Calculated properties

Task: estimate the GGA-PBEsol result for intermetallic FeCo$_2$Ga$_3$ (space group P4/mmm) (biaxial ε$_∥$ = +1%, (001) plane).
Answer: a 2.872 Å, unit cell dimension c 8.432 Å, ρ$_{calc}$ 9.141 g/cc, mean nearest-neighbour (NN) spacing 2.462 Å, minimum distance from Fe to its nearest neighbors 2.461 Å and maximum first-shell Fe–neighbour separation r$_{max}$ 2.461 Å